[DFT-r2SCAN] CsTlH (R-3m): atomic volume = 33.1 A^3/atom